DFT results

NbOsP (No. 62) / r2SCAN / crystal density 12.17 g/cm³ / formation energy with respect to competing phases 24 meV/atom / E_coh 6.66 eV per atom / density of states at the Fermi energy 0.26 per eV per atom
Cs2PdF6 (Fm-3m) / r2SCAN+rVV10 / crystal density 4.63 g/cm³ / formation energy with respect to competing phases -64 meV/atom / E_coh 3.65 eV per atom
Cu2Ga (No. 189) / r2SCAN / crystal density 8.68 g/cm³ / formation energy with respect to competing phases 32 meV/atom / E_coh 3.62 eV per atom / density of states at the Fermi energy 0.26 per eV per atom
PaOSe (P4/nmm) / r2SCAN / crystal density 9.94 g/cm³ / formation energy with respect to competing phases -70 meV/atom / E_coh 6.73 eV per atom / density of states at the Fermi energy 0.38 per eV per atom
ReGa3 (No. 63) / r2SCAN / crystal density 10.19 g/cm³ / formation energy with respect to competing phases 80 meV/atom / E_coh 4.07 eV per atom / density of states at the Fermi energy 0.07 per eV per atom
Mg2NbIr3Sb3 (No. 44) / r2SCAN / crystal density 9.92 g/cm³ / formation energy with respect to competing phases 24 meV/atom / E_coh 4.87 eV per atom / density of states at the Fermi energy 0.56 per eV per atom
Ba2CuO2At (No. 59) / r2SCAN+rVV10 / crystal density 5.36 g/cm³ / formation energy with respect to competing phases 27 meV/atom
Cu3PS4 (No. 186) / r2SCAN / crystal density 4.23 g/cm³ / formation energy with respect to competing phases 17 meV/atom / E_coh 3.72 eV per atom
Ag3Te2 (P4/nmm) / r2SCAN / crystal density 7.33 g/cm³ / formation energy with respect to competing phases 65 meV/atom / E_coh 2.66 eV per atom / density of states at the Fermi energy 0.43 per eV per atom
NiAs-type VP (P63/mmc) / r2SCAN / crystal density 4.86 g/cm³ / formation energy with respect to competing phases -69 meV/atom / E_coh 4.95 eV per atom / density of states at the Fermi energy 0.38 per eV per atom [lab value: density 5 g/cm³ (X-ray)]
RePd (P-6m2) / r2SCAN+rVV10 / crystal density 16.83 g/cm³ / E_coh 6.08 eV per atom / density of states at the Fermi energy 0.839 per eV per atom
CoUTe2 (No. 129) / r2SCAN / crystal density 9.87 g/cm³ / formation energy with respect to competing phases 340 meV/atom / E_coh 4.15 eV per atom / density of states at the Fermi energy 0.54 per eV per atom
Y2Ni2I (No. 187) / r2SCAN+rVV10 / crystal density 6.17 g/cm³ / formation energy with respect to competing phases 1 meV/atom / E_coh 4.71 eV per atom / density of states at the Fermi energy 0.84 per eV per atom
KLaIr4Ga4 (No. 123) / PBE / crystal density 10.34 g/cm³ / E_coh 4.93 eV per atom / density of states at the Fermi energy 0.28 per eV per atom
PaPt6B2 (No. 166) / r2SCAN / crystal density 17.06 g/cm³ / formation energy with respect to competing phases -2 meV/atom / E_coh 6.47 eV per atom / density of states at the Fermi energy 0.30 per eV per atom
CaSn2P2 (No. 166) / r2SCAN+rVV10 / crystal density 4.65 g/cm³ / formation energy with respect to competing phases -33 meV/atom / E_coh 3.86 eV per atom / density of states at the Fermi energy 0.08 per eV per atom